Computed values

## Pb₂Se₅ in P1, No. 1, S in an interstitial position
the study of a defect (r²SCAN+rVV10, against HSE06's band edges) results
defect's formation energy in mid-gap, under the growth that favours it: 0.52 eV
interstitial's formation energy in mid-gap, from its element: 0.52 eV

## Mg2GeO4 in Pnma, Li on Mg's site
the study of a defect (r²SCAN, against HSE06's band edges, with one trapped carrier's self-interaction removed) results
defect's formation energy in mid-gap, under the growth that favours it: 0.69 eV